DFT results

Crystal, Space group, System, Theory, Remark, Result
YAlIn₂N₄, "P-42m, No. 111", -, GGA-PBEsol, -, C13 122.4 GPa; C33 165.6 GPa; C44 71.42 GPa; Poisson's ratio ν_H in the Hill approximation 0.349; v_L (polycrystal) 6.000 km s⁻¹; v_t (polycrystal) 2.893 km s⁻¹
CuCNSe, "R3m, No. 160", -, GGA-PBEsol, -, C13 31.93 GPa; C33 188.0 GPa; C44 8.45 GPa; Poisson's ratio ν_H in the Hill approximation 0.358; v_L (polycrystal) 4.310 km s⁻¹; v_t (polycrystal) 2.025 km s⁻¹
Y₃N₂, "C2/m, No. 12", -, r²SCAN, -, electronic DOS in a window of about ±0.4 eV centered on the Fermi energy 0.356 states/eV per atom; maximum phonon frequency at Γ (simulation cell) 466.2 cm^-1
Ca₂Rh, "I4/mmm, No. 139", -, DFT-LDA, -, computed VBM–CBM gap 0.00 eV
La₃Zn₂Si, "P4/mmm, No. 123", -, SevenNet-l3i5 (machine-learned potential), -, V/N 26.2 Å3/atom
Si₂SnGe, "Cc, No. 9", -2% strain applied along the [001] axis, HSEsol, without LO-TO splitting, highest-frequency Γ mode without LO–TO splitting 512 cm^-1
V₂Pd₈NiRu, "C2/m, No. 12", -, r²SCAN, -, unit cell dimension a 8.947 Å; b-axis length 8.186 Å; cell parameter along the c axis 4.671 Å; density ρ 10.99 g/cm^3; average nearest-neighbor distance ⟨d_NN⟩ 2.663 Å; conventional-cell β 100.7 degrees
zinc-blende GaSb, -, -, r²SCAN, -, V/N 28.8 Å3/atom
Ir₂CoNi, "C2/m, No. 12", +0.75% strain applied along the [100] axis, r²SCAN, without LO-TO splitting, highest-frequency Γ mode without LO–TO splitting 256 cm^-1
BeAg₂PbSe₄, "I-4, No. 82", -, HSE, -, computed minimum direct energy gap 0.734 eV; harmonic average of the effective mass of holes over crystal directions 0.385 m_0
Ba₃InO₅, "I4/mcm, No. 140", -, WC, -, computed VBM–CBM gap 0.00 eV
Ba₂CaSnSe₄, "P2/m, No. 10", -, r²SCAN, doubtful, harmonic average of the effective mass of holes over crystal directions 0.580 m_0
Mo₆IrPt, "Pm-3, No. 200", -, HSEsol, -, computed VBM–CBM gap 0.00 eV
Mg4BiSbN6, Cm, -, GGA-PBEsol, -, V/N 14.0 Å3/atom
Na₆OS₂, "P-3m1, No. 164", -, GGA-PBEsol, -, θ_D from the mean sound velocity 397.9 K
CaAu₂GeS₄, "I222, No. 23", -, HSE, -, v_t (polycrystal) 1.216 km s⁻¹; θ_D from the mean sound velocity 137.5 K
HgZn₄Te₅, "Imm2, No. 44", -, SG4, -, formation energy -0.30 eV per atom
RbLaO₂, "R3m, No. 160", -, GGA-PBEsol, -, C33 111.7 GPa; C44 4.74 GPa; Poisson's ratio ν_H in the Hill approximation 0.354
Cs₂HfBr₅I, "I4mm, No. 107", -1% strain applied along the [110] axis, HSE, -, computed minimum direct energy gap 3.826 eV
Ta2RhNiCu2Al2, P-4m2, on the lattice of Hf2RhNiCu2Al2, HSE, -, electronic DOS in a window of about ±0.2 eV centered on the Fermi energy 0.239 states/eV per atom
Zn₃BiI₃, "Pm, No. 6", -, r²SCAN, -, density ρ 5.229 g/cm^3; average nearest-neighbor distance ⟨d_NN⟩ 2.668 Å; unit cell dimension a 7.301 Å; b-axis length 4.482 Å; cell parameter along the c axis 7.627 Å; conventional-cell β 90.75 degrees
Ta₃Ru₄Cu, "Pmmm, No. 47", +3% strain applied along the [001] axis, r²SCAN, -, V/N 15.2 Å3/atom
Ti₄ZrN₄, "I4/m, No. 87", biaxially strained by -3% in the (001) plane, GGA-PBEsol, -, lowest Γ-point phonon frequency excluding acoustic modes (imaginary reported as negative) 201.3 cm^-1
Zn₂HgSeTe₂, "Cm, No. 8", -, HSE12s, -, conduction-band effective mass 0.09 m_0
YZrBi, "I4/mmm, No. 139", -, PET-OMAD-S (machine-learned potential), -, bulk modulus B_0 74 GPa
Ca₂Au₂AsBi, "P3m1, No. 156", -, HSE, -, bulk modulus B_0 47 GPa
VRh₂Ga, "Fm-3m, No. 225", -, GGA-PBEsol, doubtful: the cell is unstable against strain in DFT, C11 179.8 GPa; C12 252.0 GPa; C44 91.44 GPa
CaPbTe₂, "P4/mmm, No. 123", -, DFT-LDA, -, bulk modulus B_0 49 GPa
L21 Co₂FeSi, -, -1.2% strain applied along the [001] axis, GGA-PBEsol, -, lowest Γ-point phonon frequency excluding acoustic modes (imaginary reported as negative) 224.2 cm^-1
Hf2TiSe3Te3, P3m1, at 0.5 GPa, r2SCAN+D3(BJ), -, lowest Γ-point phonon frequency excluding acoustic modes (imaginary reported as negative) 19.46 cm^-1
Ga₃AlP₄, "P-4m2, No. 115", "+1.5% equibiaxial strain in (001), other strain components zero", SevenNet-0 (machine-learned potential), -, energy relative to the unstrained structure 4.707 meV atom⁻¹; direction-averaged in-plane stress σ_ip (positive for tension) 2.349 GPa
MgZnSe₂, "P3m1, No. 156", -1% strain applied along the [0001] axis, HSE, -, computed minimum direct energy gap 2.776 eV